orthorhombic SrCaZnPAs (Cmc21), neutral Zn antisite on the P site, 30 atoms per supercell by r2SCANh (remark: doubtful: the result may have an error that comes from the set-up or the analysis) => largest spin moment on one atom 0.153 μB
Rb2LiCrI6 (P-3m1), (10-10) surface, 20.5 Å film by DFT (PBEsol) => largest spin moment on one atom 3.029 μB
monoclinic Ti3VO6 (Pm) by HSE06 hybrid DFT => largest spin moment on one atom 1.781 μB
monoclinic zinc tungsten oxide (P2/c), P dopant on a Zn site, sublattice concentration 1/8 by CAM-B3LYP (remark: doubtful: differences from other cells or methods may come from unequal k-meshes, smearings or other settings) => largest spin moment on one atom 0.453 μB
rhombohedral AcCuF6(11-20) surface (R-3m), 7.1 Å thin film by r2SCAN meta-GGA => largest spin moment on one atom 1.147 μB
monoclinic Ni2Mn3O8 (C2/m) by DFT (PBEsol) => largest spin moment on one atom 2.387 μB
tetragonal NaPrO2(0 0 1) surface (I41/amd), 5.4 Å thin film by HSE06 hybrid DFT => largest spin moment on one atom 1.898 μB
trigonal Cs2NaMnH6(11-20) surface (P-3m1), 6.2 Å thin film by HSE06 hybrid DFT => largest spin moment on one atom 1.766 μB
trigonal BaV2F6(10-11) surface (P-31m), 14.3 Å thin film by HSE06 hybrid DFT (remark: not the ground state) => largest spin moment on one atom 2.455 μB
monoclinic VNbO4(0 0 1) surface (C2/m), 6.2 Å thin film by r2SCAN meta-GGA => largest spin moment on one atom 1.553 μB
rhombohedral Mg2CoWO6 (R3) by AM05+U => largest spin moment on one atom 2.709 μB
trigonal BaMnP2Se8 (P-3) by WC => largest spin moment on one atom 3.103 μB